| Compound | Symmetry | Theory | Result |
|---|---|---|---|
| MoNbRu2 | P4mm, #99 | PET-OMat-S (machine-learned potential) | energy of formation 0.1 eV per atom |
| O6Sc2SrZr | Pmc2_1, #26 | rigid-ion Morse (force field) | bulk modulus 181 GPa |
| AgCl6CsGaK | P4_2/mmc, #131 | DFT (PBEsol) | density 3.605 g/cm³; mean distance to the nearest neighbour 2.635 Å; lattice constant a 7.198 Å; lattice constant c 9.996 Å; mean distance from the Ga site to its 6 nearest neighbours 2.394 Å |
| Ge3SSe3Sn | Pm, #6 | DFT-LDA | volume 23 Å³ per atom |